ordered W5Ge0.5Si2.5 [C2, #5], Si-site Ga (GaSi) (next to 2 Ge and 8 W), 1 out of 10 by r2SCAN meta-GGA -> ΔE_sub 0.4 eV
Mg2PN3 [Cmc21], Co substituting for P, 12.5% Co by r2SCAN+rVV10 -> theoretical HOMO-LUMO energy gap ΔEHL 1.037 eV